Calculations on substitutional tin on the bismuth site in Ga₄As₃Bi (P-43m) (on 1 of 4 sublattice sites) with rVV10 (remark: doubtful: it includes the strain energy of another functional's geometry) yield an energy of substitution of 0.09 eV.

With HSE06 hybrid DFT, we obtain for substitutional ruthenium on the scandium site in AlB2-type ScB₂ (on 1 of 8 sublattice sites) (remark: doubtful: it includes the strain energy of another functional's geometry) an energy of substitution of 0.94 eV.